DFT results

HSE06 run on tetragonal Co₂Cu₂Ni (I4mm, No. 107) (remark: doubtful: the cells may be in different spin or electronic states, so their differences needn't come from the stated change) finished: N(E) within ~0.2 eV of EF = 0.266 states/eV per atom, spin polarisation near the Fermi level = -21.87 %, largest local magnetic moment (spin contribution) = 2.120 μ_B
PBEsol run on rhombohedral InLaNi₂ (R-3m, No. 166), (11-20) face, t_film = 11.1 Å finished: N(E) within ~0.2 eV of EF = 0.775 states/eV per atom
r²SCAN run on tetragonal CaRhSi (P4/nmm, No. 129), (100) face, t_film = 4.1 Å finished: N(E) within ~0.2 eV of EF = 0.882 states/eV per atom
r2SCAN+SOC run on hexagonal PdSi₂Y₃Zn₃ (P-62m, No. 189), (10-10) face, t_film = 5.9 Å finished: N(E) within ~0.2 eV of EF = 0.528 states/eV per atom
r2SCAN+SOC run on trigonal Pt₃Si₆Ti (P3m1, No. 156), (11-20) face, t_film = 7.6 Å finished: N(E) within ~0.2 eV of EF = 0.411 states/eV per atom
PBEsol run on Zr5MnSb2 (I4/mcm), (101) surface, 12.2 Å film finished: N(E) within ~0.2 eV of EF = 1.044 states/eV per atom, spin polarisation near the Fermi level = 7.75 %, largest local magnetic moment (spin contribution) = 1.568 μ_B
HSE06 run on tetragonal AlGa₂Zr (I-4m2, No. 119), (100) face, t_film = 5.8 Å finished: N(E) within ~0.2 eV of EF = 0.573 states/eV per atom
PBEsol run on tetragonal Au₂Mg₂Y (I4/mmm, No. 139), (100) face, t_film = 6.1 Å finished: N(E) within ~0.2 eV of EF = 0.624 states/eV per atom
r²SCAN run on tetragonal Ta₃W₅ (P4/mmm, No. 123), (110) face, t_film = 11.3 Å finished: N(E) within ~0.2 eV of EF = 0.638 states/eV per atom
PBEsol run on LaZrTe3 (C2/m), (001) surface, 9.4 Å film finished: N(E) within ~0.2 eV of EF = 0.571 states/eV per atom
HSE12s run on orthorhombic GeMoZr (Pnma, No. 62), (001) face, t_film = 16.6 Å finished: N(E) within ~0.2 eV of EF = 0.484 states/eV per atom
rev-vdW-DF2 run on trigonal AlSiTa (P3₂12, No. 153), (0001) face, t_film = 13.5 Å finished: N(E) within ~0.2 eV of EF = 0.507 states/eV per atom